- K2 Pb2 Te3 (C2/c): G0W0 from r2SCAN computed band gap by G0W0 1.44 eV
- Cl1 Ga2 H1 P2 (Pmn21): G0W0 from r2SCAN computed band gap by G0W0 3.22 eV
- K2SrO2 (Pbcn): G0W0 from r2SCAN computed band gap by G0W0 3.96 eV
- Mg2ScO2(BO3) (P2/m): G0W0 from r2SCAN computed band gap by G0W0 6.63 eV
- Bi1 O8 Rb4 Y3 (P63/mmc): G0W0 from r2SCAN computed band gap by G0W0 4.52 eV
- C7 F1 Si7 (P-3m1): G0W0 from r2SCAN computed band gap by G0W0 2.73 eV
- titanium(IV) pyrophosphate (P-1): G0W0 from r2SCAN computed band gap by G0W0 5.71 eV
- Ba3 O8 Sr1 (C2/m): G0W0 from r2SCAN computed band gap by G0W0 4.94 eV